Task: estimate the DFT-PBEsol result for the (110) surface of RuAl2Co (space group Fm-3m) (8.2 Å film).
Answer: average distance from each atom to its closest neighbor 2.486 Å, film thickness t from the outermost nuclear positions 6.224 Å and shortest interatomic distance d_min 2.452 Å

Task: estimate the r²SCAN+D3(BJ) result for a sheet of α-V2O5 (space group Pmmn) (2 layers).
Answer: average distance from each atom to its closest neighbor 1.684 Å, height difference Δz between the highest and lowest atoms 8.576 Å and mean layer spacing 4.385 Å